Calculated properties

With r2SCAN, we obtain for an O atom (bonded to 1 In, 2 Ga and 1 Zn; 2.85 Å from the defect) at interstitial H (charge -1; as a hydroxyl; nearest metals Ga at 2.4 Å, Zn at 2.5 Å, Zn at 2.5 Å, In at 2.6 Å and Ga at 2.8 Å) in amorphous mixed oxide of indium, gallium and zinc in the atomic proportions 1:2:1 (remark: not checked against measurements; a learned potential made the glass; metals trap two of the electrons, and in HSE06 such forms are almost never as stable as charge +1; without the cell's charged background, about 0.2 eV higher per unit of positive charge; with the core hole its sign may differ) an O 1s binding energy shift in the initial-state approximation, relative to the O mean in the pristine film of 0.24 eV and an O 1s BE shift (initial state only, same atom, defective minus pristine) of 0.07 eV.